Computed values

Crystal  Symmetry  Functional  Lowest zone-center optical phonon frequency (negative if imaginary) [cm^-1]
Sn2ZnO3  C2/m  PBEsol  -167.5
rhombohedral Y2TeH4  R-3m  PBEsol  111.8